Task: estimate the r2SCAN meta-GGA result for Ga2Pt9Sc (P4/mmm).
Answer: imaginary part of the interband dielectric function at 0.5 eV 22, imaginary part of the interband dielectric function at 0.75 eV 39, imaginary part of the interband dielectric function at 1 eV 39, imaginary part of the interband dielectric function at 1.25 eV 27, imaginary part of the interband dielectric function at 1.5 eV 24 and imaginary part of the interband dielectric function at 2 eV 27

Q: What does r2SCAN meta-GGA give for AsBiO4 (Cmcm)?
A: The electron effective mass m_e* along the b direction is 0.54 m0, the effective mass of electrons along the crystallographic a axis is 0.62 m0 and the electron effective mass along c is 3.2 m0.

Task: estimate the r2SCAN meta-GGA result for O6ScSr2Zr (C2/m).
Answer: d ln M/d ln V 0.40 and incompressibility K 138 GPa

Task: estimate the r2SCAN meta-GGA result for C2CoHo (Amm2).
Answer: unscreened plasma frequency 2.22 eV, RMS Fermi velocity 2.52 ×10⁵ m/s, ρλ 27.2 ×10⁻¹⁶ Ω m², ω_p,min 2.04 eV, largest principal plasma frequency 2.46 eV and figure of merit ρλ along the optimal transport axis 20.5 ×10⁻¹⁶ Ω m²

Q: What does r2SCAN meta-GGA give for Nb5Ta11 (Pm)?
A: The unscreened plasma frequency is 7.59 eV, the RMS Fermi velocity is 5.56 ×10⁵ m/s, the ρλ is 5.01 ×10⁻¹⁶ Ω m², the ω_p,min is 7.53 eV, the largest principal plasma frequency is 7.66 eV and the figure of merit ρλ along the optimal transport axis is 4.95 ×10⁻¹⁶ Ω m².

Q: What does r2SCAN shifted to the HSE06 gap give for MoO3 (P6/mmm)?
A: The static refractive index n(0) is 2.87, the electronic contribution to the dielectric constant is 8.23, the real part of the complex refractive index at 589 nm is 4.01, the long-wavelength Δn is 0.164, the 589 nm birefringence is 0.675 and the energy at which direct absorption first reaches 1 per micrometre is 1.98 eV.
When MoO3 (Pnma) is measured, the refractive index is 2.3 and the electronic permittivity is 5.7.

Q: What does r2SCAN meta-GGA give for Fe4WZr (F-43m)?
A: The imaginary part of the interband dielectric function at 3 eV is 17 and the imaginary part of the interband dielectric function at 5 eV is 9.9.

Q: What does r2SCAN meta-GGA give for F6K2PdRb (P21/c)?
A: The electron effective mass m_e* along the b direction is 6.1 m0 and the effective mass of electrons along the crystallographic a axis is 7.1 m0.

Q: What does r2SCAN meta-GGA give for KS8Sc5 (C2/m)?
A: The energy offset between the first and second valence bands is 0.00 eV.

Task: estimate the r2SCAN meta-GGA result for C4Ti2V3 (C2/m).
Answer: G-modulus 159 GPa, E 389 GPa, negative ratio of transverse to axial strain 0.22, density ρ 5.33 g/cm³, incompressibility K 235 GPa and elastic anisotropy (universal index) 0.14

Task: estimate the r2SCAN meta-GGA result for SrRhZnGa (R3m).
Answer: absorption cross section per unit volume of a small sphere in water from 400 to 700 nm 27 μm²/μm³ and absorption cross section per unit volume of a small sphere in water from 700 to 1350 nm 5.6 μm²/μm³

Q: What does r2SCAN meta-GGA give for AgBiS2 (I41/amd)?
A: The m_h (∥ ab) is 0.32 m0 and the m_h* along c is 3.6 m0.

Task: estimate the r2SCAN meta-GGA result for Hf2N6ScZr3 (C2/m).
Answer: second-order elastic constant C11 474 GPa, second-order elastic constant C12 141 GPa, second-order elastic constant C13 168 GPa, second-order elastic constant C22 475 GPa, second-order elastic constant C23 170 GPa and second-order elastic constant C33 438 GPa

Task: estimate the r2SCAN meta-GGA result for Cr2O8PbSr (P-3m1).
Answer: theoretical minimum vertical band gap in the presence of SOC 2.62 eV

Q: What does r2SCAN meta-GGA give for O18Pa5Sr5 (P-1)?
A: The average volume of strontium atoms by Bader partitioning is 16.9 Å³, the average volume of protactinium atoms by Bader partitioning is 15.8 Å³ and the average volume of oxygen atoms by Bader partitioning is 15.4 Å³.

Task: estimate the r2SCAN+rVV10 result for C16H16O4S (P-1).
Answer: E_above_hull 175 meV/atom, E_coh 4.98 eV/atom and density ρ 1.50 g/cm³

Q: What does HSE06 hybrid DFT give for ClNiO (Pmmn)?
A: The theoretical energy band gap is 0.00 eV.

Task: estimate the r2SCAN meta-GGA result for La2Pd2Pt4Si (I4/mmm).
Answer: R at λ = 450 nm 48 %, R at λ = 550 nm 50 %, R at λ = 633 nm 55 % and R at λ = 650 nm 56 %

Q: What does r2SCAN meta-GGA give for YMg5Ni (Cmcm)?
A: The partial DOS of Y 4d states at E_F per eV and Y atom is 0.97 and the partial DOS of Ni 3d states at E_F per eV and Ni atom is 0.45.

Q: What does r2SCAN meta-GGA give for CrN3Th2 (Immm)?
A: The Th quadrupolar coupling constant C_Q (absolute value) is 1186 MHz and the highest Th NQR frequency is 355 MHz.

Task: estimate the r2SCAN meta-GGA result for CuRh2Se4 (Fd-3m).
Answer: G-modulus 25.1 GPa, E 69.5 GPa, negative ratio of transverse to axial strain 0.38, density ρ 7.11 g/cm³, incompressibility K 101 GPa and elastic anisotropy (universal index) 0.34

Q: What does r2SCAN meta-GGA give for Ba3Ga2In2Pt4 (P-3m1)?
A: The spectral extent of optical hyperbolicity is 0.00 eV and the avg. Im ε_inter for λ from 800 to 2500 nm is 31.

Task: estimate the HSE06 hybrid DFT result for Cs2F5OTlZr (I4mm).
Answer: theoretical energy band gap 5.34 eV

Q: What does r2SCAN meta-GGA give for Al4InSr2Zn3 (P-4m2)?
A: The average volume of strontium atoms by Bader partitioning is 19.4 Å³, the average volume of zinc atoms by Bader partitioning is 24.9 Å³, the average volume of indium atoms by Bader partitioning is 29.1 Å³ and the average volume of aluminum atoms by Bader partitioning is 18.2 Å³.